Computed values

Within r2SCAN, InGa5N6 [Cm] (+1% uniaxial strain along [001]) is found to have an electron effective mass m* of 0.15 m_0.